formula; space group; case; method; remark; result
dissociation of adsorbed Ta(NH3)I5 to adsorbed TaI5 and NH3 on N-terminated ε-TaN(10-11); -; -; r²SCAN+rVV10//rev-vdW-DF2; "the same calculation in rev-vdW-DF2 missed its lab check; the path may rise further; only an estimate, as no saddle converged; a reactant or product has no intact minimum; further bonds break past the saddle"; activation barrier relative to the adsorbed reactant 0.02 eV
oxygen vacancy (V_O) in amorphous indium gallium magnesium oxide with In:Ga:Mg = 1:1:1; -; -; HSE06 (relaxed in HSE06); "a learned potential made the glass; probably too shallow; leaves out levels buried in the valence band"; σ_sites of the occupied KS defect level, charge 0 0.40 eV
reaction 9 Cu(P(CH3)3)Cp(g) + 7 Al(CH3)3(g) → Cu9Al4(s) + 3 Al(CH3)2Cp(g) + 6 CpH(g) + 9 P(CH3)3(g) + 15/2 C2H4(g) + 9/2 H2(g); -; -; ωB97M(2) with measured sublimation enthalpies and rev-vdW-DF2's formation energy of the solid; the same calculation in ωB97M-V missed its lab check; enthalpy of reaction at 298 K 6.66 eV
gaseous Rh(PF3)2; -; name: bis(trifluorophosphine)rhodium; G0W0@ωB97X-D3(BJ)//ωB97X-D3(BJ); not checked against measurements; "IE of occupied level 13, numbered from the top with degenerate levels merged 16.3 eV; IE of occupied level 14, numbered from the top with degenerate levels merged 17.2 eV; IE of occupied level 15, numbered from the top with degenerate levels merged 18.4 eV; IE of occupied level 16, numbered from the top with degenerate levels merged 18.7 eV; IE of occupied level 17, numbered from the top with degenerate levels merged 19.3 eV; IE of occupied level 18, numbered from the top with degenerate levels merged 22.4 eV"
Cr(001)/P4mm-PbTiO3(001)/Cr(001) junction in short circuit; -; 16 cation planes thick, ending in TiO2 below and PbO above, bcc Cr strained to fit the film, abrupt single-domain model; RPBE on r²SCAN+rVV10 geometries; "not checked against measurements; carriers spilled into the film in r2SCAN+rVV10, so barriers and fields reflect a pinned band edge, not the interface; sensitive to the k-mesh; such voltages were far off in lab checks, mostly with the wrong sign"; built-in potential V_bi (n-type Schottky barrier at the top electrode minus that at the bottom, at D = 0) -0.17 V
a-InGaZnO4 with OH coverage of 6.9 nm⁻²; -; "surface Zn atom (bonded to 4 O; 2.6 Å below the adsorbate-free surface's top heavy atom) beside the adsorbed product of the step O-BCl2* + H2O → O-BCl(OH)* + HCl (earlier: BCl3 binds at O-H and loses Cl as HCl), adsorbed at a surface density of 0.86 × 10¹⁴ per cm²"; PBEsol ΔSCF on r²SCAN+rVV10 geometries; "its lab check passed, but had no case like this; one small patch, and a learned potential made the glass; the surface is metastable, as it has a lower form; its calibration, in a metal, may not carry over; the product may have lower forms"; binding energy E_b of the zinc 2p3/2 level with respect to the vacuum level of the surface without adsorbates (calibrated to one measured line) 1025.96 eV
In at the Σ5 (210)[001] symmetric tilt grain boundary in fcc Rh; -; most stable site, one solute atom per 0.81 nm²; r²SCAN; -; "smallest In-Rh spacing around the In solute 2.83 Å; Bader charge of the indium solute 0.77 e; In solute Voronoi volume 17.0 Å^3"
gallium nitride; -; P–Cd complex (P_N–Cd_Ga), charge 0, spin 1/2, about Cs symmetry, nucleus: N with 3 Ga at 1.90 to 1.92 Å and 1 Cd at 2.13 Å, 3.46 Å from the atom with the most spin, mean of 3 alike; r²SCAN on HSE06 geometries; in a test radical the isotropic part was over 25% off the all-electron value; "a_iso(¹⁴N) 5.93 MHz; axial part b of the ¹⁴N hyperfine interaction (A∥ = a_iso + 2b) 3.97 MHz"
aqueous-phase scission of the zirconium–oxygen bond in ZrF3-OZr(OH)3 (a molecular model for ZrO2) by the OH⁻ ion; -; hydrolytic pathway, 1 M etchant, 3 added explicit waters; ωB97M-V/SMD//B3LYP-D4; "this method missed its lab check; the metal has fewer neighbors than in many solids, so may react far more easily than its film; the metal may hold too few waters; ωB97M-V's barriers on metals are below measured ones; forms with a further bridge, which can be much lower, were left out"; "Gibbs energy of activation at 25 °C taken as the largest increase from the reactants or any preceding minimum 61.7 kJ/mol; common logarithm of the transition-state theory (TST) rate per bond per second in 1 molar etchant at 25 °C 2.0"
HfZrO4; Pc; Ta on Hf's site next to a vacancy of O, polar orthorhombic phase, Hf and Zr in alternate (001) planes, charge 0, spin 1/2, on the O site with 2 Hf and 2 Zr at a mean 2.19 Å, about C1 symmetry, nucleus: Zr with 6 O at 2.07 to 2.21 Å, 3.32 Å from the atom with the most spin; HSE; "hardly checked against measurements for such a metal; the isotropic part is numerically unsure by about 3 MHz; the isotropic part lacks core polarization"; isotropic component of the ⁹¹Zr hyperfine tensor 12.2 MHz
Ga-Zn-O in the amorphous phase (Ga:Zn at. ratio 1:5); -; "O atom (bonded to 1 Ga and 3 Zn; 3.62 Å from the defect) at interstitial H (charge -1; as H on metal; nearest metals Zn at 1.8 Å, Zn at 1.8 Å, Zn at 2.6 Å, Zn at 2.8 Å and Zn at 2.8 Å)"; r²SCAN; "such values missed their lab check; a learned potential made the glass; usually not the lowest form at this charge"; "¹⁷O C_Q -3.26 MHz; quadrupole asymmetry parameter η 0.84"
homogeneous gas reaction in which WCl5 and Ga(CH3)3 swap ligands to yield W(CH3)Cl4 and Ga(CH3)2Cl; -; -; ωB97X-D3(BJ); -; "W–C internuclear separation for the new bond in the first-listed product 2.07 Å; Mayer bond order of the first product's new tungsten–carbon bond 1.13; Hirshfeld charge of W in the first product 0.53 e; r_Ga–Cl (new bond in product 2) 2.17 Å; Mayer bond order (MBO) of the newly formed Ga–Cl bond in the second product 1.04; partial atomic charge of gallium in the second product (Hirshfeld method) 0.53 e"
monoclinic HfO2(001) on amorphous SiO2; -; "Si atom (bonded to 3 O at 1.61 to 1.67 Å and 1 Si at 2.47 Å; 1.3 Å from the defect's centre; 5.0 Å into the amorphous SiO2 from the interface) at an O vacancy (charge 0; 4.9 Å into the amorphous SiO2 from the interface) in a stack"; PBEsol ΔSCF on HSE06 geometries; "atoms' shifts narrowly missed their lab check; one small model of the interface; the frozen core made Si's shifts 12% too large in test molecules"; "E_B − ⟨E_B⟩ for Si 2p (average taken inside the amorphous SiO2 without the defect) -0.74 eV; ΔE_init(Si 2p) relative to the mean binding energy inside defect-free a-SiO2 -0.18 eV; screening contribution to the Si 2p binding-energy shift with respect to the average inside the a-SiO2 without the defect -0.56 eV"
InAl3P4; P-43m; interstitial Au, an ordered alloy; G₀W₀@r²SCAN + r²SCAN relaxation energies; "a lower state may be missing; spin-orbit coupling matters here, and is left out; less sure for a partly filled d or f shell; the host's gap may be too narrow; not converged with the cell's size; not checked against measurements"; "(1+/0) level relative to the valence band maximum 1.95 eV; (0/1-) level relative to the valence band maximum 2.25 eV"
fluorinated monoclinic HfO2(-111), with 18.3 F per nm², then modified (O replaced by 2 F: 2.3 per nm²); -; recoil ejection of HfF2 from the surface, 1.31 nm² cell, 0 K, initial velocity along the outward normal given to the whole HfF2 unit, which is anchored by 5 Hf-F bonds and whose Hf sits 1.52 Å below the top atom; r²SCAN molecular dynamics; "not checked against measurements; may be off, as the trajectory didn't conserve energy well"; estimated asymptotic outward kinetic energy of HfF4 for an initial recoil energy of 10.04 eV 0.45 eV
an extra V atom in amorphous Ta36Si14N50; -; relaxed from the largest voids, mean over sites; RPBE on r²SCAN geometries; "the same calculation in r2SCAN missed its lab check; a learned potential made the glass; the glass settled further at some sites; other atoms move most in some hops; an estimate, as the glass settled further at some sites; single hops understate the barrier to diffusion"; E_sol at the TS of the minimum-barrier hop (vs. bulk V) 0.96 eV
TS of the protolysis Ta(CH3O)3(OH)2(g) + H2O(g) → Ta(CH3O)2(OH)3(g) + CH3OH(g); -; S = 0 pathway; ωB97X-D3(BJ); -; "bond-breaking Ta···O distance 2.18 Å; Mayer bond order of the scissile tantalum–oxygen bond 0.54; bond-breaking H···O distance 1.22 Å; Mayer bond order of the scissile hydrogen–oxygen bond 0.49; distance between the Ta and O atoms of the bond being made 2.20 Å; Mayer bond order of the incipient Ta···O bond 0.57"
Mo(110), with half a layer of O in threefold hollows (2×1); -; "Co atom (in C12H10Co2O6; bonded to 4 C and Co, and to 2 Mo of the surface) of reacted dicobalt hexacarbonyl tert-butylacetylene (rearranged), coverage 0.55 per nm²"; r²SCAN ΔSCF on r²SCAN+rVV10 geometries; "not checked against measurements; other products may be lower; less sure for a transition metal in a compound"; "core-level Co 2p3/2 binding-energy shift (relative to Co bonded to 5 C and Co in gaseous CCTBA, after adding the adsorbate-free surface's work function) -1.91 eV; initial-state part of the Co 2p3/2 shift (relative to Co bonded to 5 C and Co in gaseous CCTBA, after adding the adsorbate-free surface's work function) 0.28 eV; final-state (screening) part of the Co 2p3/2 shift (relative to Co bonded to 5 C and Co in gaseous CCTBA, after adding the adsorbate-free surface's work function) -2.19 eV"
MgZn3Se4; P-43m; Cu on Zn's site, an ordered alloy; HSE; this method missed its lab check on levels; "zero-phonon line energy E_ZPL for capture of an electron by the defect with charge 0 1.76 eV; Franck–Condon relaxation energy on electron trapping by the 0 charge state 0.26 eV; mean phonon energy E_ph for capture of an electron by the 0 charge state 25 meV; S (Huang–Rhys, lower bound) for e⁻ capture at q = 0 10.2; classical barrier for nonradiative electron capture in the 0 charge state 2.19 eV; PL peak position for radiative electron capture by the 0 charge state 1.51 eV"
excess chlorine atom in a-W2N; -; 1 cell, minimum-energy site, neighbor distances d(W) = 2.37, 2.46, 2.60, 2.69 Å, excl. ZPE; r²SCAN; "not checked against measurements; a most stable site has a host atom moved to another place, and a lower one may have been missed; a learned potential made the glass"; incorporation energy per atom at the most stable site (Cl2 gas reference) 0.47 eV
Ga-Zn-O in the amorphous phase (Ga:Zn at. ratio 1:1); -; "O atom (bonded to 2 Ga and 2 Zn; 4.00 Å from the defect) at interstitial H (charge +1; as a hydroxyl; nearest metals Zn at 2.4 Å, Zn at 2.5 Å, Zn at 2.5 Å, Ga at 3.0 Å and Zn at 3.0 Å)"; r²SCAN; "such values missed their lab check; a learned potential made the glass"; "¹⁷O C_Q 1.40 MHz; quadrupole asymmetry parameter η 0.77"
adjacent Co_W–O_Se complex in free-standing monolayer 2H-WSe2; -; -; HSE; not checked against measurements; E_b (neutral pair from neutral constituents, isolated defects minus complex) 0.44 eV
adsorbed methanol (MeOH) on the bare (110) facet of GaP; -; undissociated, 0.80 molecules/nm²; ωB97M-V//r²SCAN+rVV10; the same calculation in r2SCAN+rVV10 missed its lab check; E_ad (negative values indicate attraction to the surface) -1.12 eV
α-cristobalite SiO2(101) at a single-silanol coverage of 4.9 groups/nm²; -; etch step (*O)3SiF + SF4(g) → (*O)2SiF2 + *OSF3 (SF4 breaking the Si-O back bond), A_cell = 1.63 nm²; r²SCAN+rVV10; not checked against measurements; reaction energy ΔE at the best site identified (product minus isolated reactants) 0.03 eV